Q: What does HSE06@PBE give for In2GaN3 (space group P-3m1)?
A: The theoretical direct band gap is 1.633 eV.